Calculated properties

According to MACE-MPA-0 (machine-learned potential), KNdO2 (space group No. 166) ((10-10) plane strained biaxially by +1.5%) has an E_strain of 3.645 meV/atom and a mean in-plane stress σ∥ (positive = tensile) of 2.062 GPa. According to hybrid DFT (HSE06), RuF2I2 (space group No. 65) (remark: doubtful: the result may have an error that comes from the set-up or the analysis) has a maximum site-projected spin moment of 1.331 Bohr magnetons. At the WC level, ZnSiO3 (zinc metasilicate) (space group No. 62) shows a harmonic mean of the directional hole effective masses of 1.936 mₑ. At the hybrid DFT (HSE06) level, NiWSe4 (space group P2/c) shows an average DOS within approximately ±0.4 eV of the Fermi level of 0.464 states/eV per atom.